| compound | symmetry | functional | remark | energy of formation [eV/atom] |
|---|---|---|---|---|
| Cu3GeO4 | Pc, monoclinic | SevenNet-0 (machine-learned potential) | - | -0.83 |
| GeLiNbRu | F-43m, cubic | GAM | - | -0.26 |
| SrCa5Se6 | C2/m | vdW-DF2 | doubtful: it includes the strain energy of another functional's geometry | -2.27 |
| Ge2Ir | C2/m, monoclinic | revTPSS | doubtful: it includes the strain energy of another functional's geometry | -0.32 |